First-principles data

Crystal & Space group & System & Functional & Electron affinity [eV] \\
\hline
NaVSi2O6 & C2/c & (110) surface, ending in O over VO, from the bulk band edges & hybrid DFT (HSE06) & 3.22 \\
BeZnSn2As4 & I-4, no. 82 & (101) facet, outermost layer half a layer of Zn, subsurface As, from the bulk band edges & DFT (r2SCAN) & 4.07 \\
Ga2TeSe4 & I4/m, no. 87 & (101) facet, outermost layer Se, subsurface Ga, from the bulk band edges & hybrid DFT (HSE06) & 3.86 \\
CuNbO3 & P2_1/c, no. 14 & (001) facet, outermost layer half a layer of Cu2O2, subsurface 2 O, Nb, Nb, 2 O and Cu2O2, from the bulk band edges & hybrid DFT (HSE06) & 4.37 \\
RhSbP & P2_1/c, no. 14 & (100) facet, outermost layer Sb, subsurface Rh, from the bulk band edges & hybrid DFT (HSE06) & 4.27 \\
Sr2Cu2CoO2Se2 & I4/mmm, no. 139 & (001) facet, outermost layer half a layer of Cu, subsurface Se, from the bulk band edges & hybrid DFT (HSE06) & 3.34 \\
Ca3AlSb3 & Pnma, no. 62 & (101) facet, outermost layer half a layer of Ca2Sb2, subsurface Ca, from the bulk band edges & r2SCAN+rVV10 & 2.67 \\
C6H16Ag2Cl4N2 & P2_1/c, no. 14 & (001) facet, outermost layer Cl, subsurface H, from the bulk band edges & hybrid DFT (HSE06) & 2.76 \\
ThPtSn & F-43m, no. 216 & (100) facet, outermost layer Pt, subsurface ThSn, from the bulk band edges & hybrid DFT (HSE06) & 3.59 \\
Zn4CoO5 & P3m1, no. 156 & (11-20) facet, outermost layer Zn4CoO5, subsurface Zn4CoO5, pattern: 2 of 2 that end so, from the bulk band edges & r2SCAN+U & 4.80 \\
Sr2CuF6 & Cmce & (100) surface, ending in half a plane of Cu over 2 F, from the bulk band edges & DFT (r2SCAN) & 5.30 \\
BeGeSb2 & I-42d & (101) surface, ending in half a plane of Sb over Be, from the bulk band edges & hybrid DFT (HSE06) & 3.92 \\